{"compound": "2H-molybdenum(IV) sulfide", "system": "Be at the Mo position (Be_Mo)", "method": "HSE06", "remark": "this charge state isn't settled", "distance from the Be atom to its nearest neighbour, S (charge -4) [Å]": 2.01, "displacement of the Be atom from the lattice site (charge -4) [Å]": 0.73}